Simulation summary

hybrid DFT (HSE06) run on Zr2SiGeO8 (space group I-4m2) finished: length of lattice vector a = 6.663 angstrom, c-axis length = 6.112 angstrom, density = 5.032 g/cm³, ⟨dNN⟩ = 1.755 angstrom
DFT (PBEsol) run on BrCl5Cs2Sn (space group I4mm), constrained to the Cs2GeCl5Br lattice (remark: doubtful) finished: directional harmonic mean hole mass ⟨1/mh*⟩⁻¹ = 1.174 m0
DFT (PBEsol) run on CaMnPd (space group Imma) (remark: not the ground state) finished: lowest zone-center optical phonon frequency (negative if imaginary) = 105.5 cm⁻¹
hybrid DFT (HSE06) run on F3In2P3Sc2 (space group C2), uniaxially strained by +1.5% along [010] finished: calculated bandgap = 1.25 eV
PBE0-1/3 run on Al5AsIn2Sb6 (space group R3m) finished: calculated smallest valence-to-conduction band gap at the same k-point = 1.744 eV, median optical excitation energy = 5.380 eV
hybrid DFT (HSE06) run on zinc silicon phosphide (ZnSiP2) (space group Pna21) finished: calculated smallest valence-to-conduction band gap at the same k-point = 2.273 eV, median optical excitation energy = 5.523 eV; vs measured: ZnSiP2 (I-42d): smallest direct gap 3.03 eV (80 K, thermoreflection)
rev-vdW-DF2 run on Mn2MoS4Se2 (space group P3m1) finished: volume = 18.0 Å³ per atom
MS-B86bl run on BiFeO6Pb2 (space group Fm-3m), constrained to the Ba2FeBiO6 lattice finished: net magnetization = 0.30 μ_B/atom
hybrid DFT (HSE06) run on S3Se7Sn3W2 (space group P3m1) finished: calculated bandgap = 0.00 eV
WC run on AlCo8Nb2Ta (space group R3m), non-spin-polarized finished: DOS within ~0.4 eV of EF = 1.327 states/eV per atom, energy relative to the ferromagnetically initialized state = 0.00 meV per Co atom
MACE-MPA-0 (machine-learned potential) run on Ge3Se12Sn2Ti (space group P1) finished: ΔHf = -0.35 eV/atom
SOGGA run on Ba5Mg (space group C2/m) finished: calculated bandgap = 0.00 eV